DFT results

r2SCAN+rVV10 run on Pm-3n Nb3Ge(100) on P63/mmc Ta2GaC(0001) finished: work of separation per unit area = 4.81 J/m^2, minimum interfacial distance = 2.74 angstrom, contact potential difference Φ(Nb3Ge) − Φ(Ta2GaC) = -0.98 eV